rhombohedral Mg4SSe2Te in #160 by PBEsol+D3(BJ) => ΔEf -1.13 eV per atom
rhombohedral intermetallic Ba2Zn3Ag in #166 by TPSS (remark: doubtful: it includes the strain energy of another functional's geometry) => ΔEf -0.09 eV per atom